First-principles data

| crystal | system | theory | remark | out-of-plane IR intensity per cell [km/mol] |
|---|---|---|---|---|
| bare AlN(10-10) | band of the antisymmetric deformation of CH3 bonded to Si (mixed with the antisymmetric deformation of CH3 bonded to Al and Si; 4 modes per cell) at the reacting site after the step SiMe3(NMe2) → SiMe3* + NMe2*, 0.9 nm² cell | r²SCAN+rVV10 | not checked against measurements; the product may have lower forms | 2.0 |